Computed values

DFT-LDA gives Ba3 Ca2 Sr5 Zn2 [#44] a formation enthalpy of -0.01 eV/atom.